DFT results

DFT-r2SCAN predicts that an O atom (bonded to 2 Ga and 1 Zn; 3.14 Å from the defect) at interstitial H (charge -1; as a hydroxyl; nearest metals Zn at 2.3 Å, In at 2.4 Å, Zn at 2.4 Å, Zn at 2.5 Å and Zn at 2.8 Å) in amorphous InGaZnO$_{4}$ (remark: not checked against measurements; a learned potential made the glass; it may ionize in a larger cell; metals trap two of the electrons, and in HSE06 such forms are almost never as stable as charge +1; includes a lasting rearrangement of the glass; without the cell's charged background, about 0.2 eV higher per unit of positive charge; with the core hole its sign may differ) has an O 1s binding energy shift without final-state effects, relative to the O average in the defect-free film of 0.11 eV and an initial-state oxygen 1s core-electron binding energy minus that of the same atom without the defect of 0.03 eV.